Formula & Symmetry & System & Functional & Remark & Result \\
\hline
gas-phase reaction MgCl → Mg + Cl & - & - & r²SCAN-D4//PBE0-D3(BJ) & not checked against measurements & BDE at 298 K 345.2 kJ mol⁻¹ \\
monoclinic ZnGaInO$_{4}$ & P2/m & H$_\text{i}$–Zn$_\text{Ga}$ pair, ordered cation arrangement, net magnetization 1 μB (q = +1), 0 μB (q = 0) & DD-r²SCAN & from an extrapolated curve; such values missed their lab check & E(q = +1, R$_{eq}$ of q = 0) − E(q = +1, R$_{eq}$ of q = +1) 0.89 eV; dimensionless Huang–Rhys coupling constant S for the defect relaxing in charge state +1 from its charge 0 geometry 29 \\
bare (001) face of TiSi$_{2}$ in the C54 structure (Strukturbericht notation) & - & reaction [C6H6N]* + HfCl4 → Cl* + [C6H6N]HfCl3 at a full inhibitor layer of aniline (bound by aniline → C6H6N* + H*; 4.5 per nm²), 1.57 nm² slab cell, gas phase at 10 Pa & transition-state theory on r²SCAN+rVV10 & not checked against measurements; from a constrained structure, not a true saddle; the slab has a lower form; with estimated vibrations & Arrhenius E$_{a}$ of the reaction from the adsorbed state at 250 °C 1.55 eV; log10(ν / s⁻¹) of the reaction out of the adsorbed state at 250 °C 13.1; base-10 logarithm of the unimolecular rate constant from the adsorbed state in s⁻¹ at 250 °C -1.8; log10 of the reaction probability per impingement at T = 250 °C -16.4 \\
4H-SiC & P63mc & H migration by the interstitial mechanism, path: the lowest for long-range travel within one plane, charge +1 & DFT-HSE06 & a rival form or path lies close; not checked against measurements & minimum eigenvalue of ΔP$_{ij}$ = P$_{ij}$(saddle) − ⟨P$_{ij}$(ground state)⟩, averaged over orientations, P being the elastic dipole tensor (positive for expansion) -6.2 eV; intermediate principal value of the saddle-point elastic dipole tensor relative to the orientation-averaged ground state (positive = expansive) 0.4 eV; largest principal value of the saddle-point elastic dipole tensor relative to the orientationally averaged ground-state dipole tensor (positive for lattice expansion) 2.4 eV \\
an O vacancy near the interface of amorphous Al2O3 on amorphous In3GaZn2O8 & - & 0.4 Å into the amorphous Al2O3 from interface 1, total charge +2, reaction: H in the O vacancy + H on a nearby anion → the vacancy + H2 & HISS + transition-state theory with a kT/h prefactor & one path at one site in one model; may include a change elsewhere in the stack; not checked against measurements & log₁₀ of the forward reaction rate (s⁻¹) including zero-point energy at 125 °C -1.8; log₁₀ of the forward reaction rate (s⁻¹) including zero-point energy at 400 °C 4.5; log10(k$_{reverse}$ [s⁻¹]) at 125 °C, incl. ZPE -2.8; log10(k$_{reverse}$ [s⁻¹]) at 400 °C, incl. ZPE 3.8 \\
HfCp2Cl2 adsorbed on bare monoclinic WO3(001) & - & molecular adsorbate, areal density 0.92 nm⁻² & r²SCAN+rVV10 & not checked against measurements; at best metastable, as a reacted form is lower in r2SCAN+rVV10 & ΔE$_{ads}$ (negative means binding) -1.14 eV \\
single Mo atom on freestanding pristine monolayer SnS$_{2}$ in the 1T phase & - & - & RPBE on r²SCAN+rVV10 geometries & the same calculation in r2SCAN+rVV10 missed its lab check; may not be converged & E$_{b}$ at the lowest-energy site, relative to the free atom (positive = bound) 5.81 eV; saddle-point energy for passing through, measured from the free-atom limit -2.52 eV \\
cubic Sn$_{4}$Ir$_{4}$Sr$_{3}$ & I$\bar{4}$3m & r2SCAN-optimized geometry & HSE06 + Boltzmann transport with a constant mean free path & not checked against measurements & transverse orbital magnetoresistance Δρ/ρ at Bλ = 100 T nm (averaged over three axes) 1.9 %; transverse orbital magnetoresistance Δρ/ρ at Bλ = 1000 T nm (averaged over three axes) 63 %; orbital magnetoresistance with field parallel to current (average of three axes, B times mean free path = 100 T nm) 1.2 %; orbital magnetoresistance with field parallel to current (average of three axes, B times mean free path = 1000 T nm) 25 % \\
monoclinic ZrO$_{2}$ & P2$_{1}$/c & Co$_\text{Zr}$, total magnetic moment 5 μB for q = 0 and 4 μB for q = -1 & HISS & such values missed their lab check & vertical emission energy for radiative electron capture at charge state 0 3.19 eV; vertical optical ionization energy, electron to the conduction band, initial charge state -1 6.09 eV \\
a-Al$_{2}$O$_{3}$ with an OH site density of 7.2 sites/nm² & - & inhibitor layer of acetylacetone (enol) (bound by Hacac + OH* → C5H7O2* + H2O), 1.11 nm² supercell & r²SCAN+rVV10 & this method missed its lab check on layers' densities and losses; one patch of a glass that a learned potential made; the slab has a lower form & reaction energy per newly adsorbed molecule as the surface density rises from 0 to 0.9 molecules/nm² -0.67 eV; reaction energy per newly adsorbed molecule as the surface density rises from 0.9 to 1.8 molecules/nm² -0.56 eV; reaction energy per newly adsorbed molecule as the surface density rises from 1.8 to 2.7 molecules/nm² -0.07 eV; reaction energy per newly adsorbed molecule as the surface density rises from 2.7 to 3.6 molecules/nm² 0.06 eV; reaction energy per newly adsorbed molecule as the surface density rises from 3.6 to 4.5 molecules/nm² 1.08 eV \\
TaN & P-6m2 & interstitial F, under 1 bar each of HF and H2, if no compound forms & r²SCAN+rVV10 on rescaled r²SCAN geometries & not checked against measurements & log10 of the fluorine solubility (atoms per host atom) at 100 °C -54.3; log10 of the fluorine solubility (atoms per host atom) at 400 °C -32.6; log10 of the fluorine solubility (atoms per host atom) at 800 °C -22.4 \\
gallium zinc oxide (amorphous, 2 Ga per 1 Zn) & - & Ga atom (bonded to 5 O; 3.59 Å from the defect) at an O vacancy holding one H (charge +1; as H on metal; the missing O was bonded to 2 Ga and 1 Zn; nearest metals Ga at 1.8 Å, Zn at 2.2 Å, Ga at 2.8 Å, Ga at 3.1 Å and Ga at 3.3 Å) & DFT-r2SCAN & such values missed their lab check; a learned potential made the glass & ⁷¹Ga NMR quadrupolar coupling parameter C_Q 10.8 MHz; η$_{Q}$ 0.84 \\